At the LDA level, ordered Zr0.75Ti0.25O2 [Amm2] shows a theoretical band gap of 2.72 eV.

According to HSE06, a two-dimensional (2D) nanosheet of ordered Hf0.5Zr0.5NBr (remark: doubtful) has an electron affinity of 4.05 eV.

According to r2SCAN, Co2CuPtAl4 [P1] (ε_[001] = +0.8%, uniaxial) has a lattice constant a of 4.657 Å, a lattice constant b of 4.670 Å, a lattice constant c of 4.727 Å, a density of 7.826 g/cm³, a mean distance to the nearest neighbour of 2.411 Å and a shortest distance from Pt to its first shell of neighbours of 2.480 Å.

At the PBEsol level, Co3Cu2 [C2/m] shows a density of states within about 0.2 eV of the Fermi level of 1.032 states/eV per atom, a spin polarisation near the Fermi level of -68.23 % and a largest spin moment on one atom of 1.616 μB.

According to PBE, TiCo6Pb3Si3 [P3m1] has a theoretical band gap of 0.00 eV.

At the PBEsol level, HfSnO4 [P2/c] shows a hole mass (harmonic mean over directions) of 2.078 m_e.

According to PBE, ordered NbP0.5As0.5 [P-6m2] has an energy of formation of -0.81 eV/atom.

At the PBEsol level, TaSiC2 [P3m1] shows a resistivity times mean free path, ρλ (in the basal plane) of 14.58 10⁻¹⁶ Ω m² and a resistivity times mean free path, ρλ (along c) of 11.63 10⁻¹⁶ Ω m².